Simulation summary

Calculations on CrCoCu (Imm2) with MACE-MPA-0 (machine-learned potential) (remark: doubtful: it relaxed to a cell whose proportions differ from the given one's by over 8%) yield a lowest zone-centre optic mode frequency (negative when imaginary) of 141.9 cm⁻¹.